Computed values

ZrCoAl3 (Pnma) by DFT (r2SCAN) -> maximum ρλ over the transport axes 33.3 ×10⁻¹⁶ Ω m²
ScHf2Sn2 (P4/mbm) by DFT (r2SCAN) -> maximum ρλ over the transport axes 27.4 ×10⁻¹⁶ Ω m², spin polarization of the current 26 %
MgIn2GaSn2 (Ibam) by DFT (r2SCAN) -> maximum ρλ over the transport axes 27.5 ×10⁻¹⁶ Ω m²
Ta$_2$WMo$_6$ (C2/m) by DFT (r2SCAN) -> maximum ρλ over the transport axes 9.13 ×10⁻¹⁶ Ω m²
Sr$_3$Pt$_2$Ga$_3$ (Cmcm) by DFT (r2SCAN) -> maximum ρλ over the transport axes 65.3 ×10⁻¹⁶ Ω m²
La$_2$CuAu (Pmn2$_1$) by DFT (r2SCAN) -> maximum ρλ over the transport axes 35.8 ×10⁻¹⁶ Ω m²
Fe$_6$NiPt$_5$ (Immm) by DFT (r2SCAN) -> maximum ρλ over the transport axes 10.4 ×10⁻¹⁶ Ω m², spin polarization of the current 39 %
TaZn$_2$Ga (P4/mmm) by DFT (r2SCAN) -> maximum ρλ over the transport axes 17.4 ×10⁻¹⁶ Ω m²